First-principles data

Compound  Space group  System  Method  Remark  Result
HgMoTa2  Fm-3m  at 12 GPa  GGA-PBE  doubtful  electronic density of states at the Fermi level N(E_F) 0.243 states/eV per atom; average band velocity magnitude at E_F 2.427 10⁵ m/s
Cs2AuSbI6  P4/mmm  -  r²SCAN  doubtful  electronic density of states at the Fermi level N(E_F) 0.165 states/eV per atom